Calculated properties

Si3N4 on the polar faces of Al0.25Ga0.75N, N vacancy (charge +3; 5.8 Å into the Al0.25Ga0.75N from the interface at the N face (000-1) of Al0.25Ga0.75N; nearest its centre are Al at 2.4 Å, Ga at 2.4 Å and Ga at 2.4 Å) in a stack by PBEsol on HSE06 geometries (remark: atoms' shifts narrowly missed their lab check; one small model of the interface) -> defect-induced Al 2p BE shift in the initial-state approximation (one atom, 2.4 Å from the defect center) 1.76 eV, average initial-state Ga 2p BE shift due to the defect for 2 atoms 2.4 Å from its center 1.94 eV, defect-induced Al 2p BE shift in the initial-state approximation (one atom, 2.7 Å from the defect center) 0.95 eV, defect-induced initial-state N 1s core-level shift averaged over 2 atoms at 3.1 Å from the defect centre, 3rd highest of the 3 groups at that distance 1.01 eV, initial-state ΔBE(N 1s) due to the defect (single atom, 2nd highest ΔBE of 3 site types 3.1 Å from defect center) 1.21 eV, defect-induced chemical shift of the nitrogen 1s binding energy (initial state, one atom, highest value among 3 environments at 3.1 Å from the defect centre) 1.30 eV